Task: estimate the PBEsol result for SiO2 (R32).
Answer: magnetic moment 0.00 μB/atom

Q: What does r2SCAN give for Nb2MoBe2C4 (R-3m)?
A: The cell volume per atom is 9.6 Å3/atom.

Q: What does r²SCAN+rVV10 give for ScAlCO (P-3m1)?
A: The formation energy from the elements is -1.92 eV per atom.

Task: estimate the HSE06 result for LiCaAlSb2 (P3m1).
Answer: cell volume per atom 26.2 Å3/atom

Q: What does r2SCAN give for ZnGaNbWMoO8 (Cc)?
A: The magnetic moment is 0.00 μB/atom.

Task: estimate the r2SCAN result for Fe3CoSi4 (P3).
Answer: magnetic moment 0.39 μB/atom

Task: estimate the r²SCAN+U result for CoRh2O4 (Imma).
Answer: magnetic moment 0.00 μB/atom

Task: estimate the r2SCAN result for LiAlGeSi6As2 (P3m1).
Answer: formation energy from the elements -0.18 eV per atom